## Rb2 S4 Sc1 Y1, (112̄0) slab, about 8 Å thick, with Na for the outermost Rb
DFT-r2SCAN results
conduction band minimum below the vacuum level: 1.94 eV

## Pt1 S9 Se1 Sn4 (space group Cm, no. 8), freestanding sheet, 1 layer
r²SCAN+D3(BJ)+SOC results
remark: doubtful
conduction band minimum below the vacuum level: 4.92 eV